Computed values

## chalcopyrite Ga<sub>0.5</sub>Al<sub>0.5</sub>N, under biaxial strain of +2.4% in the (100) plane
PBEsol on HSE06 bands + SOC results
remark: doubtful
hole mobility at 300 K (in the strained plane, on average): 63.32 cm²/(V s)
measured: Ga0.5Al0.5N (alloy, wurtzite, P63mc): hole mobility 2.7 cm²/(V s) (film, 2.2e+17 carriers per cm³, p-type, Mg-doped, on AlN/sapphire template)